DFT results

DFT (LDA) gives BiSeCl (P3m1) a lowest zone-center optical phonon frequency (negative if imaginary) of 103.7 cm^-1.